First-principles data

intermetallic NbMoIrPt [Pmmm] by r²SCAN → unscreened Drude plasma energy 6.47 eV, lowest bulk plasmon energy 13.38 eV, opaque-surface solar absorptance α_sol 37 %, visible light transmittance of a 10 nm film 12 %, spectral width of the indefinite-permittivity range 0.00 eV, mean imaginary dielectric constant ε₂ due to interband transitions at wavelengths of 800 to 2500 nm 31
CaIr2Al2 [P4/mbm] by r²SCAN → EFG tensor eigenvalue Vzz for Ca 9.71 ×10²¹ V/m², EFG asymmetry parameter η at the Ca site 0.00, magnitude of e²qQ/h at the Ca site 9.58 MHz, position of the highest-frequency peak in the calcium NQR spectrum 2.05 MHz, EFG tensor eigenvalue Vzz for Al -1.18 ×10²¹ V/m², EFG asymmetry parameter η at the Al site 0.36
Sr2Pd3PtSn4 [P-4m2] by r²SCAN → interband contribution to ε2 at 0.5 eV 46, interband contribution to ε2 at 0.75 eV 58, interband contribution to ε2 at 1 eV 35, interband contribution to ε2 at 1.25 eV 28, interband contribution to ε2 at 1.5 eV 18, interband contribution to ε2 at 2 eV 8.7
LaCH [C2/m] by r²SCAN → mean La Bader volume 22.3 Å^3, mean C Bader volume 15.2 Å^3, mean H Bader volume 11.3 Å^3
lithium thorium selenide (Li4ThSe4) [C2/m] by r2SCAN shifted to the HSE06 gap → long-wavelength index of refraction 2.23, ε∞ 4.98, refractive index at 589 nm 2.37, birefringence in the long-wavelength limit 0.060, birefringence (λ = 589 nm) 0.070, Abbe no. 11
Br6CdCs2H2 [C2/m] by r2SCAN+rVV10 → mean Cs Bader volume 39.6 Å^3, mean Cd Bader volume 17.1 Å^3, mean H Bader volume 4.8 Å^3, mean Br Bader volume 38.0 Å^3
GdTiSbO6 [P312] by r²SCAN → CBM effective mass 1.20 m_0
Ba8In2Bi [C2/m] by r²SCAN → enthalpy of formation -0.50 eV/atom
C22H22Cl2CuN2O8S2 [P-1] by HSE06 → calculated direct band gap 3.26 eV
rubidium sodium thulium chloride (Rb2NaTmCl6) [Fm-3m] by r2SCAN+rVV10 → nearest-neighbour bond length d(Tm–Cl) 2.57 Å, nearest-neighbour bond length d(Na–Cl) 2.66 Å, nearest-neighbour bond length d(Rb–Cl) 3.70 Å
intermetallic In4SnBi [Pmmn] by r²SCAN → electronic DOS at the Fermi energy 0.46 per eV per atom
intermetallic LaMg2Ni9 [R-3m] by r²SCAN → distance between nearest nickel atoms 2.38 Å, nearest-neighbour bond length d(Mg–Ni) 2.79 Å, nearest-neighbour bond length d(La–Ni) 2.81 Å